{"compound": "uncovered TiC(100) compared with amorphous SiO₂ having an OH density of 4.1 nm⁻²", "system": "initial uptake of HfCl4 after the inhibitor (dimethylamino)trimethylsilane (100 Pa; a layer with a one-molecule gap in each cell wherever it stays), P_prec = 10 Pa", "method": "transition-state theory on optB88-vdW//r2SCAN+rVV10 (no better than guessing on published processes)", "remark": "r2SCAN+rVV10 missed its lab check on sticking probabilities; first steps on ideal surfaces, not a film's selectivity; one patch of a glass that a learned potential made; the slab has a lower form; this approach missed its lab check on selectivity; uptake on SiO2 may be too high; uptake on TiC(100) may be too high", "log10(rate on TiC(100) / rate on SiO₂) at 150 °C": 0.4, "log10(rate on TiC(100) / rate on SiO₂) at 250 °C": 1}